Simulation summary

DFT (r2SCAN) run on LaCuSn (space group P63/mmc) finished: DOS at E_F with SOC = 0.17 per eV per atom
DFT (r2SCAN) run on BaZnO2 (space group R-3m, rhombohedral) finished: electron eff. mass (ab plane) = 0.67 m_0, electron m* (∥ c) = 0.52 m_0
DFT (r2SCAN) run on Li3Au3Zn2 (space group Immm) finished: ε_1 at 633 nm = -17, ε_2 at 633 nm = 13
DFT (r2SCAN) run on CuHgPu2O8 (space group Pm, monoclinic) finished: ΔH_f = -1.9 eV per atom
DFT (r2SCAN) run on YPtAl (space group Pnma) finished: G-modulus = 36.7 GPa, Young's modulus (Y) = 99.9 GPa, Poisson's ratio ν = 0.36, theoretical density = 8.78 g/cm³, bulk modulus (K) = 121 GPa, universal anisotropy index A^U = 1.1
DFT (r2SCAN) run on ScMoSi (space group Pnma) finished: bulk modulus = 150 GPa
DFT (r2SCAN) run on La2ZrPt3Si4 (space group P-4m2, tetragonal) finished: R(450 nm) = 48 %, R(550 nm) = 49 %, R(633 nm) = 50 %, R(650 nm) = 51 %
DFT (r2SCAN) run on Zr2MoRu5B2 (space group P4/mbm, tetragonal) finished: ε_2 at 3 eV excluding the intraband (Drude) term = 30, ε_2 at 5 eV excluding the intraband (Drude) term = 13